Q: What does PET-MAD-S 1.6 (machine-learned potential) give for tetragonal SnPd$_2$Ti [I4/mmm, #139]?
A: The E$_f$ is -0.62 eV atom⁻¹.

Q: What does r²SCAN give for rhombohedral SnCdPb$_2$Se$_4$ [R$\bar{3}$m, #166]?
A: The E$_f$ is -0.60 eV atom⁻¹.

Q: What does GAM give for tetragonal ZnAuAgGeTe$_4$ [I$\bar{4}$, #82]?
A: The E$_f$ is -0.13 eV atom⁻¹.

Task: estimate the GGA-PBEsol result for AuLiCu2 [P4/mmm].
Answer: E$_f$ -0.19 eV atom⁻¹